intermetallic Pt4Mg5Ga [#12] was studied in r2SCAN, where its calculated density equals 8.969 g/cm3, its mean distance to the closest neighbouring atom equals 2.649 Å, its a equals 13.23 Å, its lattice constant b equals 4.377 Å, its unit-cell parameter c equals 7.563 Å and its β (conventional cell) equals 124.8 degrees.
Within HSE06, PtF4 [I41md] is found to have a calculated density of 6.747 g/cm3, a unit-cell parameter c of 5.958 Å and an avg. distance from Pt to its 6 NNs of 1.960 Å. When PtF4 (Fdd2) is measured, the density is 7.08 g/cm³.
Within HSE06, Y2Sc6AlGaN10 [C2] is found to have a calculated density of 4.905 g/cm3, a mean distance to the closest neighbouring atom of 2.196 Å, an a of 5.572 Å, a lattice constant b of 15.92 Å, a unit-cell parameter c of 5.572 Å and a β (conventional cell) of 110.4 degrees.
Within r2SCAN, intermetallic SrCa3Pt2Pd [#160] is found to have a calculated density of 6.689 g/cm3, a mean distance to the closest neighbouring atom of 2.992 Å, an a of 4.949 Å, a unit-cell parameter c of 24.73 Å, an avg. distance from Ca to its 5 NNs of 3.031 Å and an avg. distance from Sr to its 5 NNs of 3.112 Å.
the tungsten sulfide W2S3 [#11] was studied in r2SCAN, where its calculated density equals 9.240 g/cm3, its mean distance to the closest neighbouring atom equals 2.399 Å, its a equals 6.128 Å, its lattice constant b equals 3.214 Å, its unit-cell parameter c equals 8.681 Å and its β (conventional cell) equals 102.8 degrees.
RuCoNiCu2Al5 [#38] was studied in r2SCAN, where its calculated density equals 6.409 g/cm3, its mean distance to the closest neighbouring atom equals 2.509 Å, its a equals 2.990 Å, its lattice constant b equals 4.074 Å, its unit-cell parameter c equals 20.45 Å and its avg. distance from Ni to its 8 NNs equals 2.519 Å.
Within r2SCAN, BaCuCrTeS2 [#11] is found to have a calculated density of 5.213 g/cm3, a mean distance to the closest neighbouring atom of 2.554 Å, an a of 8.688 Å, a lattice constant b of 3.940 Å, a unit-cell parameter c of 8.709 Å and a β (conventional cell) of 108.2 degrees.
Within r2SCAN, Na3Cu3P2Se8 [#1] is found to have a calculated density of 4.161 g/cm3, a mean distance to the closest neighbouring atom of 2.380 Å, an a of 6.474 Å, a lattice constant b of 6.589 Å, a unit-cell parameter c of 8.929 Å and an avg. distance from Se to its 2 NNs of 2.324 Å.
Within r2SCAN, ordered Hf2.5Ti1.5Zn [#38] is found to have a calculated density of 10.10 g/cm3, a mean distance to the closest neighbouring atom of 2.886 Å, an a of 4.435 Å, a lattice constant b of 4.380 Å, a unit-cell parameter c of 19.74 Å and an avg. distance from Ti to its 12 NNs of 3.040 Å.
intermetallic PdFe3CuNi2 [#1] was studied in r2SCAN, where its calculated density equals 8.982 g/cm3, its mean distance to the closest neighbouring atom equals 2.487 Å, its a equals 4.432 Å, its lattice constant b equals 4.434 Å, its unit-cell parameter c equals 4.489 Å and its avg. distance from Cu to its 12 NNs equals 2.568 Å.
Within r2SCAN, Ir8SiGe3 [Pm] is found to have a calculated density of 17.56 g/cm3, a mean distance to the closest neighbouring atom of 2.470 Å, an a of 5.365 Å, a lattice constant b of 4.044 Å, a unit-cell parameter c of 7.773 Å and a β (conventional cell) of 90.07 degrees.
Within r2SCAN, intermetallic FePdPt3 [#2] is found to have a calculated density of 16.81 g/cm3, a mean distance to the closest neighbouring atom of 2.677 Å, an a of 4.760 Å, a lattice constant b of 5.495 Å, a unit-cell parameter c of 6.175 Å and an avg. distance from Pt to its 12 NNs of 2.754 Å.
Within r2SCAN, intermetallic TaNb3W3 [#63] is found to have a calculated density of 14.12 g/cm3, a mean distance to the closest neighbouring atom of 2.781 Å, an a of 4.561 Å, a lattice constant b of 22.88 Å, a unit-cell parameter c of 4.560 Å and an avg. distance from Ta to its 14 NNs of 3.001 Å.
Within r2SCAN, Zr2Ru3NiSiGe2 [#6] is found to have a calculated density of 8.600 g/cm3, a mean distance to the closest neighbouring atom of 2.500 Å, an a of 6.418 Å, a lattice constant b of 3.748 Å, a unit-cell parameter c of 6.492 Å and a β (conventional cell) of 117.5 degrees.
Within PBEsol, K5LiSbAs [R3m] is found to have a calculated density of 2.416 g/cm3, a mean distance to the closest neighbouring atom of 3.125 Å, an a of 5.799 Å, a unit-cell parameter c of 28.26 Å, an average distance from Sb to the nearest atom of 2.654 Å and an average distance from As to the nearest atom of 2.434 Å.
Within r2SCAN, the hafnium zirconium cobalt silicide HfZr2Co4Si4 [#44] is found to have a calculated density of 7.741 g/cm3, a mean distance to the closest neighbouring atom of 2.428 Å, an a of 3.755 Å, a lattice constant b of 6.423 Å, a unit-cell parameter c of 12.61 Å and an avg. distance from Hf to its 6 NNs of 2.738 Å.